Task: estimate the harmonic transition-state theory on RPBE//rev-vdW-DF2 result for EtCp elimination from Al(CH3CH(CH2)CH3)2(EtCp)* to Al(CH3CH(CH2)CH3)2* + EtCp* on the Al-terminated NiAl(100) slab (remark: the path may not begin at the reactant's pose; further bonds break past the saddle).
Answer: log10(k_rev/s⁻¹) at 300 °C, per site at unit coverages -4.2 and log10 of the fraction of gas-phase collisions with the surface that lead to reaction at 300 °C -7.8

Q: What does harmonic transition-state theory on rev-vdW-DF2 give for the reaction Hf(NH3)CpCl3* → HfCpCl3* + NH3* on Hf/N-terminated HfN(100) (remark: this method missed its lab check on barriers; the barrier may be far too high, as the path may not begin at the reactant's lowest pose)?
A: The log10(k_rev/s⁻¹) at 300 °C, per site at unit coverages is 3.5.

Task: estimate the harmonic transition-state theory on r²SCAN+rVV10//rev-vdW-DF2 result for the reaction Pt(MeCp)(CH3)3* + O* → Pt(MeCp)(CH2)(CH3)2* + OH* on Pt(111) (remark: the same calculation in rev-vdW-DF2 missed its lab check on barriers; an adsorbate's ring lies on the surface, and has nearly left its metal).
Answer: log10(k_rev/s⁻¹) at 300 °C, per site at unit coverages -13.5

Q: What does harmonic transition-state theory on optB88-vdW//rev-vdW-DF2 give for the reaction Si2H6* + Cl* → SiH3SiH2* + HCl* on the Co/Si-terminated CoSi2(110) surface (remark: the same calculation in rev-vdW-DF2 missed its lab check on barriers; a bond is so stretched that an adsorbate may be little more than its pieces; only an estimate, as no saddle converged; a reactant or product has no intact minimum)?
A: The log10(k_rev/s⁻¹) at 300 °C, per site at unit coverages is 1.0.

Q: What does harmonic transition-state theory on rev-vdW-DF2 give for the reaction Si3H8* → SiH3SiH2* + SiH3* on Si-terminated C54-TiSi2(111) precovered with 3.7 N(CH3)2 per nm² (periodic surface cell of 1.36 square nanometres) (remark: this method missed its lab check on clean surfaces' barriers; the layer rearranges into a higher form than its reference, and a lower one may exist; a lower path, on which other bonds change too, may exist)?
A: The log10(k_rev/s⁻¹) at 300 °C, per site at unit coverages is 0.3.

Q: What does harmonic transition-state theory on optB88-vdW//rev-vdW-DF2 give for the reaction SiH2Cl2* → SiHCl2* + H* on Si-terminated Mo3Si(110) precovered with 7.4 Br per nm² (1.35 nm² cell) (remark: the same calculation in rev-vdW-DF2 missed its lab check on clean surfaces' barriers; an adsorbed state may be short-lived; the saddle has no imaginary mode on a rigid slab; the layer rearranges into a higher form than its reference, and a lower one may exist)?
A: The log10(k_rev/s⁻¹) at 300 °C, per site at unit coverages is 11.0.

Task: estimate the harmonic transition-state theory on r²SCAN+rVV10//rev-vdW-DF2 result for the AlI3* + NiCl2* → AlClI3* + NiCl* step on the (10-11) surface of Ni2Al3 with Al termination (remark: the same calculation in rev-vdW-DF2 missed its lab check on barriers; an adsorbate has partly split; further bonds break past the saddle).
Answer: log10(k_rev/s⁻¹) at 300 °C, per site at unit coverages 5.2

Task: estimate the harmonic transition-state theory on rev-vdW-DF2 result for the reaction Ti(HN(CH3)2)CpN* → TiCpN* + HN(CH3)2* on N/Ti-terminated TiN(100) (remark: this method missed its lab check on barriers; a lower minimum than the products' lies just after the saddle).
Answer: log10(k_rev/s⁻¹) at 300 °C, per site at unit coverages 3.9

Q: What does harmonic transition-state theory on rev-vdW-DF2 give for the reaction Al(hfac)* → Al* + hfac* on Al-terminated θ-CuAl2(001) precovered with 8.2 F per nm² (1.83 nm² cell, hfac: hexafluoroacetylacetonate) (remark: this method missed its lab check on clean surfaces' barriers; the surface itself rearranges; the layer rearranges into a lower form than its reference; an adsorbed state may be short-lived; the barrier may be too high, as the path starts above the reactants' lowest state; the layer rearranges into a higher form than its reference, and a lower one may exist; may include a further rebuilding of the surface)?
A: The log10(k_rev/s⁻¹) at 300 °C, per site at unit coverages is 0.7.

Task: estimate the harmonic transition-state theory on rev-vdW-DF2 result for the Langmuir–Hinshelwood step Si2H6* + Cl* → SiH3SiH2* + HCl* on the (111) surface of Ir precovered with 7.8 Cl per nm² (periodic surface cell of 1.03 square nanometres) (remark: this method missed its lab check on clean surfaces' barriers; a bond is so stretched that an adsorbate may be little more than its pieces; the layer rearranges into a higher form than its reference, and a lower one may exist; the search may have missed a lower arrangement of the layer; no saddle was found on the path; may be too fast, as any rise to the separated fragments isn't counted).
Answer: log10(k_rev/s⁻¹) at 300 °C, per site at unit coverages 1.8

Task: estimate the harmonic transition-state theory on RPBE//rev-vdW-DF2 result for the reaction Rh(MeCp)* + O* → Rh(cyclo[C(CH2)CHCHCHCH])* + OH* on Rh(100) (remark: an adsorbate's ring lies on the surface, and has nearly left its metal; the barrier may be far too high, as the path may not begin at the reactant's lowest pose).
Answer: log10(k_rev/s⁻¹) at 300 °C, per site at unit coverages 0.5

Task: estimate the harmonic transition-state theory on RPBE//rev-vdW-DF2 result for Mo(NH2)(PF3)4* → Mo(NH)(PF3)4* + H* on the Mo/N-terminated β-Mo2N(001) surface (remark: a bond is so stretched that an adsorbate may be little more than its pieces).
Answer: log10(k_rev/s⁻¹) at 300 °C, per site at unit coverages 2.6